r2SCAN meta-GGA gives Zr on Si's site in diamond cubic Si (Fd-3m) (charge 0) (remark: such values missed their lab check; one k-point can split like atoms by about 0.3 eV; the frozen core may make Si's shifts 10 to 20% too large) an initial-state Si 2p BE shift vs. the perfect crystal (avg. of 3 atoms, 2.5 Å from defect center) of -0.59 eV, an initial-state Si 2p core-level binding energy shift relative to the pristine crystal for an atom 2.9 Å from the defect center of -0.29 eV, an initial-state Si 2p BE shift vs. the perfect crystal (avg. of 3 atoms, 3.2 Å from defect center) of 0.19 eV, an initial-state Si 2p BE shift vs. the perfect crystal (avg. of 3 atoms, 3.7 Å from defect center) of 0.20 eV and an initial-state Si 2p BE shift vs. the perfect crystal (avg. of 5 atoms, 4.1 Å from defect center) of -0.02 eV.